Computed values

K2TlFeF6 (Fm-3m); DFT-r2SCAN; magnetic moment per atom 0.00 μB/atom
MnLaNaO4 (P4/nmm, #129); DFT-r2SCAN; magnetic moment per atom 0.43 μB/atom
VHfN2 (Imm2, #44); DFT-PBE; magnetic moment per atom 0.19 μB/atom
Fe2Cs3F7 (I4/mmm, #139); DFT-r2SCAN; magnetic moment per atom 0.00 μB/atom
Fe3Pt2 (Immm, #71); LDA (VWN); magnetic moment per atom 1.79 μB/atom
C15 Al2Er; DFT-PBE (remark: doubtful: the run may have ended in a false, metastable or unconverged electronic or spin state); magnetic moment per atom 0.81 μB/atom [experiment: saturation moment per atom = 2.35 μB]
VAuNa4O5 (Cmcm, #63); DFT-r2SCAN; magnetic moment per atom 0.18 μB/atom
MnKCsF4 (P4/mmm, #123); DFT-r2SCAN; magnetic moment per atom 0.00 μB/atom
ZrVSe4 (P-6m2, #187); DFT (LDA); magnetic moment per atom 0.13 μB/atom
VSnS2Te2 (P-6m2, #187); DFT (LDA); magnetic moment per atom 0.10 μB/atom
MnAs (F-43m); MS2; magnetic moment per atom 1.91 μB/atom [experiment: MnAs (phase not stated): saturation moment per atom = 1.7 μB (extrapolated to 50 at.% As and 0 K)]
V2W2SeTe7 (P3m1, #156), at the lattice parameters of W2Mo2SeTe7; DFT-PBEsol; magnetic moment per atom 0.14 μB/atom